Simulation summary

trigonal MgLaNi$_2$P$_2$ in #164; DFT-PBEsol; lowest zone-centre optic mode frequency (negative when imaginary) 117.5 cm⁻¹
cubic Nb$_2$MoIr in #225; PET-OMAD-S (machine-learned potential); lowest zone-centre optic mode frequency (negative when imaginary) 133.7 cm⁻¹
cubic Sr$_3$InO in #221, +2% biaxial strain parallel to (001), zero out-of-plane strain; DFT-HSE06; lowest zone-centre optic mode frequency (negative when imaginary) 72.87 cm⁻¹
2H-TaS$_2$ in #194, +3% biaxial strain parallel to (0001); rVV10; lowest zone-centre optic mode frequency (negative when imaginary) 26.04 cm⁻¹
tetragonal MgCu$_2$GeTe$_4$ in #121, +4.5% biaxial strain parallel to (001), zero out-of-plane strain; DFT-r2SCAN; lowest zone-centre optic mode frequency (negative when imaginary) 55.94 cm⁻¹
tetragonal MgHg$_2$Zn$_2$Se$_5$ in #119; HISS; lowest zone-centre optic mode frequency (negative when imaginary) 22.99 cm⁻¹
orthorhombic CuGe$_2$As$_3$ in #44; DFT-PBEsol (remark: metallic, and in good metals electrons carry most of the heat; the lattice part leaves out scattering by electrons, so may be too high); lowest zone-centre optic mode frequency (negative when imaginary) 63.42 cm⁻¹; average κ$_L$ at 300 K 16.29 W/(m·K); average lattice thermal conductivity of the isotopically pure crystal at 300 K 16.63 W/(m·K)
rhombohedral Y$_2$SH$_4$ in #166; MACE-MPA-0 (machine-learned potential); lowest zone-centre optic mode frequency (negative when imaginary) 106.7 cm⁻¹